First-principles data

Compound & Symmetry & Theory & Result & experiment \\
\hline
Hf$_3$Os$_4$Sn & Im-3m, No. 229 & r²SCAN & density ρ 17.39 g cm⁻³; energy relative to the most stable decomposition products 34 meV atom⁻¹; cohesive energy E$_c$ 7.40 eV atom⁻¹; total DOS at the Fermi energy 0.05 per eV per atom & - \\
Rb$_3$CuF$_6$ & P2$_1$/c, No. 14 & r²SCAN & density ρ 4.02 g cm⁻³; energy relative to the most stable decomposition products -19 meV atom⁻¹; cohesive energy E$_c$ 3.69 eV atom⁻¹ & - \\
Zn$_3$OF$_4$ & Cmcm, No. 63 & r2SCAN+rVV10 & density ρ 4.88 g cm⁻³; energy relative to the most stable decomposition products 61 meV atom⁻¹; cohesive energy E$_c$ 3.72 eV atom⁻¹ & - \\
LiH$_2$AsO$_4$ & Pna2$_1$, No. 33 & r2SCAN+D4 & density ρ 2.77 g cm⁻³; energy relative to the most stable decomposition products 18 meV atom⁻¹ & - \\
Lu$_6$Pt$_7$Cu & R-3, No. 148 & MS2 & density ρ 15.59 g cm⁻³; total DOS at the Fermi energy 0.46 per eV per atom & - \\
ScReO5 & Pnma & r²SCAN & density ρ 3.75 g cm⁻³; cohesive energy E$_c$ 6.08 eV atom⁻¹ & - \\
Ti$_3$CrC$_4$ & I4/mmm, No. 139 & r²SCAN & density ρ 5.16 g cm⁻³; cohesive energy E$_c$ 6.67 eV atom⁻¹; total DOS at the Fermi energy 0.337 per eV per atom & - \\
double perovskite Sr$_2$AlTaO$_6$ & Fm-3m, No. 225 & MS2 & density ρ 6.78 g cm⁻³ & - \\
AsTe$_2$ & C2, No. 5 & r2SCAN+D4 & density ρ 5.58 g cm⁻³ & - \\
OsBe$_4$Ge & F-43m, No. 216 & r²SCAN & density ρ 8.64 g cm⁻³; energy relative to the most stable decomposition products 87 meV atom⁻¹; cohesive energy E$_c$ 4.70 eV atom⁻¹; total DOS at the Fermi energy 0.14 per eV per atom & - \\
CoGaAl$_2$O$_6$ & Pc, No. 7 & r²SCAN & density ρ 5.27 g cm⁻³; energy relative to the most stable decomposition products 24 meV atom⁻¹; cohesive energy E$_c$ 5.66 eV atom⁻¹ & - \\
K$_2$SrB$_3$CN$_2$ & C2, No. 5 & r2SCAN+rVV10 & density ρ 1.77 g cm⁻³; cohesive energy E$_c$ 5.13 eV atom⁻¹; total DOS at the Fermi energy 0.225 per eV per atom & - \\
MoBSe3 & P-3m1 & rev-vdW-DF2 & density ρ 6.08 g cm⁻³; energy relative to the most stable decomposition products 5 meV atom⁻¹ & - \\
Mg$_3$SnTe$_2$I$_4$ & R-3m, No. 166 & r2SCAN+rVV10 & density ρ 4.87 g cm⁻³; energy relative to the most stable decomposition products 32 meV atom⁻¹; cohesive energy E$_c$ 2.94 eV atom⁻¹ & - \\
Li$_3$As$_4$O$_{12}$ & P-1, No. 2 & r2SCAN+rVV10 & density ρ 4.65 g cm⁻³; energy relative to the most stable decomposition products 78 meV atom⁻¹; cohesive energy E$_c$ 4.26 eV atom⁻¹ & - \\
Ca$_3$Al$_2$O$_6$ & I4/mmm, No. 139 & r²SCAN & density ρ 3.56 g cm⁻³; energy relative to the most stable decomposition products 42 meV atom⁻¹; cohesive energy E$_c$ 6.02 eV atom⁻¹ & Ca3Al2O6 (β, Pa-3): density = 3.04 g/cm³ \\
MoNb$_2$CN$_2$ & Pmm2 & r²SCAN & density ρ 8.33 g cm⁻³; energy relative to the most stable decomposition products 24 meV atom⁻¹; cohesive energy E$_c$ 6.87 eV atom⁻¹; total DOS at the Fermi energy 0.12 per eV per atom & - \\
Pd$_5$Be$_4$P & R-3m, No. 166 & r²SCAN & density ρ 8.41 g cm⁻³; energy relative to the most stable decomposition products 136 meV atom⁻¹; cohesive energy E$_c$ 4.33 eV atom⁻¹; total DOS at the Fermi energy 0.33 per eV per atom & - \\
NaCa15Ir8Ta8O48 & P1 & r²SCAN & density ρ 7.72 g cm⁻³; energy relative to the most stable decomposition products 43 meV atom⁻¹; cohesive energy E$_c$ 6.25 eV atom⁻¹; total DOS at the Fermi energy 0.22 per eV per atom & - \\
SrCu$_2$ThS$_4$ & C2/m, No. 12 & r²SCAN & density ρ 4.97 g cm⁻³; cohesive energy E$_c$ 4.94 eV atom⁻¹ & - \\
Mg$_7$MnGa$_8$Al$_8$O$_{32}$ & C2, No. 5 & r²SCAN & density ρ 4.62 g cm⁻³; energy relative to the most stable decomposition products 7 meV atom⁻¹; cohesive energy E$_c$ 5.60 eV atom⁻¹ & - \\
Ti$_3$Re$_2$In$_2$ & I4/mmm, No. 139 & r²SCAN & density ρ 9.91 g cm⁻³; energy relative to the most stable decomposition products 101 meV atom⁻¹; cohesive energy E$_c$ 5.14 eV atom⁻¹; total DOS at the Fermi energy 0.67 per eV per atom & - \\
ZnBe3Se4 & Cm & r2SCAN+rVV10 & density ρ 4.62 g cm⁻³; energy relative to the most stable decomposition products 21 meV atom⁻¹; cohesive energy E$_c$ 3.91 eV atom⁻¹ & - \\
Ca2ScAlO5 & Pnma & r²SCAN & density ρ 3.38 g cm⁻³; energy relative to the most stable decomposition products 24 meV atom⁻¹; cohesive energy E$_c$ 6.31 eV atom⁻¹ & - \\